r2SCAN+rVV10 with HSE06 band edges run on body-centered cubic W(110)/cubic BAs(110) Schottky contact (remark: this method failed a lab check: a barrier's change between two metals on one substrate) finished: n-type SBH = 1.08 eV, p-type SBH = 0.674 eV
r2SCAN+rVV10 with HSE06 band edges run on cubic FeNi₃(100)/cubic SrO(100) Schottky contact (remark: this method failed a lab check: a barrier's change between two metals on one substrate) finished: n-type SBH = 0.964 eV, p-type SBH = 3.81 eV
r2SCAN+rVV10 with HSE06 band edges run on Ir(111) on NaTaO3(120) (orthorhombic perovskite structure) finished: n-type SBH = 1.31 eV
r2SCAN with HSE06 band edges run on TiN/BeTe(001) stack (remark: this method failed a lab check: a barrier's change between two contacts on one III–V crystal; this method failed a lab check: a barrier's change between two nitrides or other such compounds on Si or Ge) finished: n-type SBH = 1.99 eV, p-type SBH = 0.416 eV
r2SCAN+rVV10 with HSE06 band edges run on Ni(111)/tetragonal zirconia-type HfO₂(001) stack finished: n-type SBH = 2.00 eV [experiment: Ni on HfO2: Schottky barrier for electrons = 3.4 eV (ALD film on (100) Si, internal photoemission)]
r2SCAN+rVV10 with HSE06 band edges run on Mn5Si3-type Ti₅Si₃(0001)/cubic CdF₂(111) Schottky contact (remark: this method failed a lab check: a barrier's change between two metals on one substrate) finished: n-type SBH = 0.210 eV, p-type SBH = 5.01 eV
r2SCAN+rVV10 with HSE06 band edges run on cubic Laves phase PrMg₂(110)/cubic ZnS(110) Schottky contact (remark: this method failed a lab check: a barrier's change between two metals on one substrate; 4f levels left out) finished: n-type SBH = 1.16 eV, p-type SBH = 2.25 eV
r2SCAN+rVV10 with HSE06 band edges run on I4/mmm In(001) on P4/nmm LaOBr(001) (remark: this method failed a lab check: a barrier's change between two metals on one substrate) finished: n-type SBH = 1.21 eV, p-type SBH = 3.81 eV
r2SCAN+rVV10 with HSE06 band edges run on face-centered cubic Al(111)/tetragonal ZnF₂(110) Schottky contact, fit 4 (remark: this method failed a lab check: a barrier's change between two metals on one substrate) finished: n-type SBH = 0.851 eV, p-type SBH = 5.30 eV
r2SCAN with HSE06 band edges run on ScSi/GaSb(110) stack (remark: this method failed a lab check: a barrier's change between two contacts on one III–V crystal; this method failed a lab check: a barrier's change between two nitrides or other such compounds on Si or Ge) finished: n-type SBH = 0.276 eV, p-type SBH = 0.262 eV
r2SCAN with HSE06 band edges run on ErAs/BeTe(110) stack (remark: this method failed a lab check: a barrier's change between two contacts on one III–V crystal; this method failed a lab check: a barrier's change between two nitrides or other such compounds on Si or Ge; 4f levels left out) finished: n-type SBH = 0.732 eV, p-type SBH = 1.68 eV
r2SCAN+rVV10 with HSE06 band edges run on orthorhombic TiSi(110)/cubic C(100) Schottky contact (remark: this method failed a lab check: a barrier's change between two metals on one substrate) finished: n-type SBH = 4.04 eV, p-type SBH = 1.27 eV
r2SCAN+rVV10 with HSE06 band edges run on P-3m1 Ta2C(0001) on P63mc GaN(0001)B, fit 3 (remark: this method failed a lab check: a barrier's change between two metals on one substrate) finished: n-type SBH = 0.168 eV, p-type SBH = 3.03 eV
r2SCAN+rVV10 with HSE06 band edges run on face-centered cubic Al(110)/trigonal Mg₃Sb₂(101̄1) Schottky contact (remark: this method failed a lab check: a barrier's change between two metals on one substrate) finished: n-type SBH = 0.0853 eV, p-type SBH = 0.432 eV
r2SCAN+rVV10 with HSE06 band edges run on ML Sb₂Te₃/VSe₂ (remark: this method failed a lab check: a barrier's change between two contacts, against spectra) finished: n-type SBH = 0.424 eV, p-type SBH = 0.310 eV
r2SCAN+rVV10 with HSE06 band edges run on hexagonal NbN(101̄1)/cubic MgAl₂O₄(110) Schottky contact, fit 2 (remark: this method failed a lab check: a barrier's change between two metals on one substrate) finished: n-type SBH = 2.78 eV, p-type SBH = 4.49 eV
r2SCAN+rVV10 with HSE06 band edges run on rhombohedral Ti₈C₅(011̄2)/cubic NaBr(100) Schottky contact (remark: this method failed a lab check: a barrier's change between two metals on one substrate) finished: n-type SBH = 0.918 eV, p-type SBH = 4.42 eV
r2SCAN+rVV10 with HSE06 band edges run on orthorhombic Hf₃AlN(021)/cubic CaO(100) Schottky contact, fit 2 (remark: this method failed a lab check: a barrier's change between two metals on one substrate) finished: n-type SBH = 1.95 eV, p-type SBH = 3.36 eV
r2SCAN+rVV10 with HSE06 band edges run on face-centered cubic Al(100)/orthorhombic SrZrO₃(010) Schottky contact (remark: this method failed a lab check: a barrier's change between two metals on one substrate) finished: n-type SBH = 1.13 eV, p-type SBH = 4.17 eV
r2SCAN+rVV10 with HSE06 band edges run on rutile-type RuO₂(110)/tetragonal SrO₂(001) Schottky contact (remark: this method failed a lab check: a barrier's change between two metals on one substrate) finished: n-type SBH = 3.34 eV, p-type SBH = 1.36 eV
r2SCAN+rVV10 with HSE06 band edges run on Pm-3m FeNi3(100) on Fd-3m Si(100) (remark: this method failed a lab check: a barrier's change between two metals on one substrate) finished: n-type SBH = 0.687 eV, p-type SBH = 0.428 eV
r2SCAN+rVV10 with HSE06 band edges run on hexagonal TiB₂(101̄2)/tetragonal InGaSb₂(112) [zincblende (110)] Schottky contact (remark: this method failed a lab check: a barrier's change between two metals on one substrate) finished: n-type SBH = 0.0921 eV, p-type SBH = 0.0204 eV
r2SCAN+rVV10 with HSE06 band edges run on 3C-Ag(110)/cubic CsBr(110) Schottky contact (remark: this method failed a lab check: a barrier's change between two metals on one substrate) finished: n-type SBH = 2.37 eV, p-type SBH = 3.20 eV
r2SCAN with HSE06 band edges run on Ag on ZnS(110) (remark: this method failed a lab check: a barrier's change between two contacts on one III–V crystal; this method failed a lab check: a barrier's change between two nitrides or other such compounds on Si or Ge) finished: n-type SBH = 1.61 eV, p-type SBH = 1.75 eV [experiment: Ag on ZnS: Schottky barrier for electrons = 1.65 eV (298 K, vacuum-cleaved surface, photoresponse)]